Simulation summary

At the r2SCAN+SOC level, the (110) surface plane of ScZrRuIr intermetallic [F-43m] (9.1 Å thick film) (remark: doubtful) shows a DOS near E$_{F}$ (about ±0.2 eV) of 0.658 states/eV per atom.
At the DFT (LDA) level, Co$_{4}$Si$_{5}$ (cobalt silicide) [P2$_{1}$/m] shows a DOS near E$_{F}$ (about ±0.4 eV) of 0.370 states/eV per atom.